DFT results

MS2 predicts that rhombohedral B6As (R-3m) has a directionally averaged hole effective mass (harmonic mean) of 0.579 mₑ.

r²SCAN gives hexagonal TiSiC2 (P63mc) (+1.5% uniaxial strain along [11-20], other dimensions held) (remark: doubtful) a directionally averaged hole effective mass (harmonic mean) of 1.512 mₑ.

LDA gives Cs4Ca2Cl4IBr3 (Amm2) (-1% uniaxial strain along [010]) (remark: doubtful) a directionally averaged hole effective mass (harmonic mean) of 1.721 mₑ.

GGA-PBEsol gives trigonal Zn5Cd3S4Se4 (P3m1) (at 2 GPa) a directionally averaged hole effective mass (harmonic mean) of 0.344 mₑ.